DFT results

According to DFT (r2SCAN), Zr₄NbHgCdTlB₈ (P3m1, No. 156) has a mean specific surface energy of the Wulff polyhedron of 0.86 J m-2, an area fraction of the dominant facet family in the Wulff shape of 74 %, an equilibrium morphology flatness of 5.25, a Wulff shape elongation of 1, a degree of sphericity of the equilibrium crystal habit of 0.59 and an energy of formation of a 5 nm nanocrystal of -0.617 eV per atom. According to DFT (r2SCAN), Hf₂S (dihafnium sulfide) (P6₃/mmc, No. 194) (face: (0 0 1)) has a mean specific surface energy of the Wulff polyhedron of 1.77 J m-2, an area fraction of the dominant facet family in the Wulff shape of 35 %, an equilibrium morphology flatness of 1.17, a Wulff shape elongation of 1, a degree of sphericity of the equilibrium crystal habit of 0.93 and an energy of formation of a 5 nm nanocrystal of -0.895 eV per atom. According to DFT (r2SCAN), Rb3PbLa4Ta5O21 (P21/m) has a mean specific surface energy of the Wulff polyhedron of 0.32 J m-2, an area fraction of the dominant facet family in the Wulff shape of 42 %, an equilibrium morphology flatness of 1.05, a Wulff shape elongation of 3.51, a degree of sphericity of the equilibrium crystal habit of 0.72 and an energy of formation of a 5 nm nanocrystal of -3.036 eV per atom. According to DFT (r2SCAN), Pb2GeO4 (P42/mbc) (face: (0 0 1)) has a mean specific surface energy of the Wulff polyhedron of 0.35 J m-2, an equilibrium morphology flatness of 1, a Wulff shape elongation of 1.18, an energy of formation of a 5 nm nanocrystal of -1.451 eV per atom and a proportion of the equilibrium crystal habit covered by {001} faces of 0.0 %. At the DFT (r2SCAN) level, BiScO₄ (P4/m, No. 83) shows a mean specific surface energy of the Wulff polyhedron of 0.69 J m-2, an area fraction of the dominant facet family in the Wulff shape of 62 %, an equilibrium morphology flatness of 1, a Wulff shape elongation of 1.63, a degree of sphericity of the equilibrium crystal habit of 0.87 and an energy of formation of a 5 nm nanocrystal of -1.944 eV per atom. At the DFT (r2SCAN) level, LiV₇O₁₆ (Pm, No. 6) shows a mean specific surface energy of the Wulff polyhedron of 0.59 J m-2, an area fraction of the dominant facet family in the Wulff shape of 21 %, an equilibrium morphology flatness of 1.14, a Wulff shape elongation of 1.17, a degree of sphericity of the equilibrium crystal habit of 0.91 and an energy of formation of a 5 nm nanocrystal of -2.490 eV per atom. At the DFT (r2SCAN) level, Mn3FeNiBi2 (Ima2) shows a mean specific surface energy of the Wulff polyhedron of 0.65 J m-2, an area fraction of the dominant facet family in the Wulff shape of 70 %, an equilibrium morphology flatness of 1.02, a Wulff shape elongation of 1.62, a degree of sphericity of the equilibrium crystal habit of 0.84 and an energy of formation of a 5 nm nanocrystal of 0.112 eV per atom. According to DFT (r2SCAN), KSc2Ta3N6 (P-6m2) has a mean specific surface energy of the Wulff polyhedron of 1.19 J m-2, an area fraction of the dominant facet family in the Wulff shape of 51 %, an equilibrium morphology flatness of 2.14, a Wulff shape elongation of 1, a degree of sphericity of the equilibrium crystal habit of 0.82 and an energy of formation of a 5 nm nanocrystal of -1.371 eV per atom.